Q: What does PET-OMAD-S (machine-learned potential) give for the point defect W_Se^{0} (next to 3 W) in trigonal TaWS2Se2 (P3m1) (vs. pure elements, 24 atoms/cell) (remark: doubtful: it includes the strain energy of another functional's geometry)?
A: The E_form is 5.27 eV.

Q: What does LDA give for monoclinic In2Al5 (100) (C2/m) (film 4.5 angstroms in thickness) (remark: doubtful)?
A: The density of electronic states g(E) within roughly 0.2 eV on either side of the Fermi level is 0.550 states/eV per atom.

Q: What does MACE-MPA-0 (machine-learned potential) give for cubic RuRhGa2 (110) (Fm-3m) (film 8.5 angstroms in thickness)?
A: The surface energy per unit area is 1.59 J m⁻².

Task: estimate the PET-OMat-S (machine-learned potential) result for orthorhombic MoFe (010) (Cmme) (film 8.3 angstroms in thickness).
Answer: surface energy per unit area 2.47 J m⁻²

Q: What does optB88-vdW give for hexagonal ScCd3 (0001) (P63/mmc) (film 9.8 angstroms in thickness) (remark: doubtful)?
A: The density of electronic states g(E) within roughly 0.2 eV on either side of the Fermi level is 0.720 states/eV per atom.

Q: What does r2SCAN give for the point defect v_O^{0} (site 2 of 2) in orthorhombic ordered Sn0.5Si0.5O2 (C2221) (vs. pure elements, 24 atoms/cell)?
A: The E_form is 3.69 eV.

Task: estimate the PBE result for tetragonal ZnInGaTe4 (I-4).
Answer: average electron effective mass 0.10 m_0

Q: What does LDA give for cubic Mg16ScAl12 (I-43m) (remark: doubtful: it includes the strain energy of another functional's geometry)?
A: The ΔHf is -0.04 eV per atom.

Task: estimate the PBE result for trigonal InGaNAs (11-20) (P3m1) (film 7.1 angstroms in thickness).
Answer: conduction band minimum below the vacuum level 4.26 eV

Task: estimate the HSE06@PBE result for In2TeSe (Cm).
Answer: computed Eg (direct) 0.826 eV

Task: estimate the PET-OMAD-S (machine-learned potential) result for monoclinic Hf6C5 (110) (C2/m) (film 4.7 angstroms in thickness).
Answer: surface energy per unit area 2.67 J m⁻²

Q: What does HSE06 give for the point defect As_Ga^{0} (next to 4 As) in trigonal In2Ga2As3Sb (P3m1) (simulation box of 32 atoms) (remark: doubtful: the step to a band edge, which was taken from another method's bands, may not hold here)?
A: The computed HOMO-LUMO gap is 0.000 eV.

Q: What does PBEsol give for the (10-10) surface of Pb2SSe (R-3m) (3.7 Å film)?
A: The VBM depth below vacuum is 4.37 eV.

Task: estimate the MEAM (force field) result for rhombohedral FePd (iron palladium) (R-3m) (remark: without LO-TO splitting).
Answer: highest-frequency Γ mode without LO–TO splitting 172 cm-1

Task: estimate the PBEsol result for the point defect v_Re^{0} in rhombohedral ReRu (R-3m) (simulation box of 32 atoms).
Answer: average displacement of first-nearest-neighbor atoms away from the defect site -0.051 Å and maximum atomic displacement in the host lattice 0.058 Å

Q: What does SevenNet-0+D3(BJ) (machine-learned potential) give for monoclinic BaSeS (Cc)?
A: The volume per atom is 30.9 Å³ per atom.

Task: estimate the LDA result for the point defect Co_Ru in orthorhombic RuB2 (ruthenium diboride) (Pmmn) (substituted fraction x = 1/8).
Answer: density of electronic states g(E) within roughly 0.4 eV on either side of the Fermi level 0.306 states/eV per atom

Task: estimate the LDA result for a (001)-oriented film of MnB (manganese monoboride) (~8 Å thick, outermost Mn replaced by Co).
Answer: computed electronic band gap 0.00 eV

Task: estimate the PET-MAD-S 1.6 (machine-learned potential) result for Pb2Ge2SeS2Te3 (Cm).
Answer: volume per atom 29.3 Å³ per atom

Task: estimate the optB86b-vdW result for monoclinic IrCoGeSi (P21) (remark: doubtful: it includes the strain energy of another functional's geometry).
Answer: ΔHf -0.34 eV per atom

Task: estimate the PBEsol result for rhombohedral Y2ScInN4 (R-3m) (remark: without LO-TO splitting).
Answer: highest-frequency Γ mode without LO–TO splitting 581 cm-1

Task: estimate the PBE result for TaN (P-62m).
Answer: density of electronic states g(E) within roughly 0.2 eV on either side of the Fermi level 0.094 states/eV per atom

Task: estimate the PBEsol result for the point defect v_N^{0} (next to 1 Hf, 3 Ti and 2 Zr) in tetragonal HfZrTi2N4 (I-4m2) (simulation box of 32 atoms).
Answer: density of electronic states g(E) within roughly 0.4 eV on either side of the Fermi level 0.411 states/eV per atom

Q: What does PBEsol give for monoclinic PtNiGe2 (010) (P21/m) (film 5.4 angstroms in thickness)?
A: The density of electronic states g(E) within roughly 0.2 eV on either side of the Fermi level is 0.520 states/eV per atom.

Task: estimate the MS2 result for monoclinic In3Al2GaP3As3 (010) (Cm) (film 18.4 angstroms in thickness).
Answer: computed electronic band gap 1.29 eV

Q: What does PBEsol give for AgCuS (Cmcm)?
A: The ΔHf is -0.10 eV per atom.

Task: estimate the PET-OMat-S (machine-learned potential) result for TaNbN2 (Pmc21).
Answer: volume per atom 13.2 Å³ per atom

Task: estimate the PBE+D3 result for monoclinic ordered AlP0.2As0.8 (Cm).
Answer: computed widest band gap in the vicinity of the Fermi level 1.431 eV and computed HOMO-LUMO gap 1.431 eV

Task: estimate the PBEsol result for the point defect Sc_Ta^{0} (site 2 of 2) in monoclinic YScTa2O8 (P2) (simulation box of 24 atoms).
Answer: total magnetization of the cell 2 μ_B and maximum local spin moment 0.368 μ_B

Q: What does PBEsol give for the (11-20) surface of HgZnS2 (P3m1) (7.9 Å film)?
A: The computed electronic band gap is 1.54 eV.

Task: estimate the PET-OMat-S (machine-learned potential) result for a sheet of NbSe2 (P63/mmc) (1 layer) (remark: doubtful: it includes the strain energy of another functional's geometry).
Answer: ΔHf -0.84 eV per atom

Q: What does PBE give for the (110) surface of HfZrN2 (P4/mmm) (6.9 Å film)?
A: The vacuum work function is 2.26 eV.